Computed values

the RPA on two polymorphs (on PBEsol's orbitals) run on alpha-NaAlO2 in R-3m finished: E_RPA − E_RPA(other polymorph) = 25 meV atom⁻¹
r2SCAN+rVV10 run on NaHg2O2Br in C2/c, no. 15 finished: enthalpy of formation = -0.92 eV per atom
r²SCAN run on CrN in P63/mmc, no. 194 finished: net magnetization = 0.00 μ_B/atom
derived from G0W0 with the Wannier-Mott model (from r2SCAN) run on KNaLiP in F-43m, no. 216 finished: theoretical absolute deviation of the optical gap from 3.1 eV = 0.22 eV
GGA-PBE run on Cs2AgScCl6 in Fm-3m, no. 225 finished: average volume per atom = 29.8 Å³ per atom
r2SCAN+rVV10 run on SrY2Te4 in P2/m, no. 10 finished: average volume per atom = 36.4 Å³ per atom
HSEsol run on AlSiTe3 in P-31m finished: theoretical electronic band gap = 1.73 eV
r2SCAN+rVV10 run on Ba4SnI5 in C2/m, no. 12 finished: relative mass loss Δm/m_0 for the first I removal step = 9.7 %